Computed values

ωB97M-V/SMD//B3LYP-D4 predicts that TS-4 in the F⁻ etching of SiGe in water, modelled as Si-Ge bond cleavage in the SiF<sub>3</sub>-Ge(GeH<sub>3</sub>)<sub>3</sub> cluster (3 further explicit waters, etchant at 1 mol/L, associative path; at this point: H transfer) has an IAO charge on the central Si atom of 2.07 e and an IAO charge on the leaving Ge of -0.42 e.
ωB97M-V/SMD//B3LYP-D4 gives the solvated second intermediate (INT2) in F⁻ cleavage of the Si-Ge bond of cluster SiH<sub>2</sub>(GeH<sub>3</sub>)-GeH<sub>3</sub> (SiGe model) in aqueous solution (2 further explicit waters, etchant at 1 mol/L, associative path; at this point: with the bond broken and a new group on the center) an IAO charge on the central Si atom of 0.93 e, an IAO charge on the leaving Ge of -0.41 e and a Wiberg bond index (WBI) for the new Si-F bond of 0.54.
ωB97M-V/SMD//B3LYP-D4 gives the third transition state in the aqueous cleavage of the Si-Ge bond of SiH2-Ge on an edge of a ten-atom cage cut from silicon and capped with H, as on a (100) face, with Si elsewhere (a cluster model of SiGe) by F⁻ (3 further explicit waters, etchant at 1 mol/L, associative path; at this point: Si-O forms and H transfer) an IAO charge on the central Si atom of 0.94 e, an IAO charge on the leaving Ge of -0.27 e and a WBI of the forming Si–O bond of 0.39.
ωB97M-V/SMD//B3LYP-D4 gives the third transition state for hydrolysis of the Si-Ge bond of Si(GeH<sub>3</sub>)<sub>3</sub>-GeH<sub>3</sub>, a cluster model of SiGe, by water assisted by NH<sub>3</sub> in aqueous solution (3 further explicit waters, etchant at 1 mol/L, associative path; at this point: H transfer) an IAO charge on the central Si atom of 0.63 e and an IAO charge on the leaving Ge of -0.12 e.
ωB97M-V/SMD//B3LYP-D4 predicts that the third transition state in the aqueous cleavage of the Si-H bond of SiH2(OH)-H by OH⁻ (3 further explicit waters, etchant at 1 mol/L, associative path; at this point: H transfer) has an IAO charge on the central Si atom of 1.35 e and an IAO charge on the leaving H of -0.42 e.
ωB97M-V/SMD//B3LYP-D4 gives the third transition state in the aqueous cleavage of the Si-H bond of SiH(CH3)2-H (a cluster model of hydrogen-rich SiC or SiCO) by OH⁻ (3 further explicit waters, etchant at 1 mol/L, associative path; at this point: H transfer) an IAO charge on the central Si atom of 1.40 e and an IAO charge on the leaving H of -0.51 e.